DFT results

KCa4Y3ZrSb3Se4Cl in P4/nmm | DFT-LDA | volume 25.6 Å³ per atom
Ca2Sc8Pt9 in R-3m, temperature: 1200 | PET-MAD, by classical dynamics at 300 K | linear thermal expansion at 300 K in dynamics under a universal potential 14.4 10⁻⁶/K
rhombohedral Sr6CdZr(BO3)6 in R-3 | r2SCAN meta-GGA | volume 12.6 Å³ per atom
tetragonal AgInSiSe4 in I-4 | r2SCAN meta-GGA | density 4.87 g/cm³ | energy above competing phases 6 meV/atom | cohesive energy 3.39 eV/atom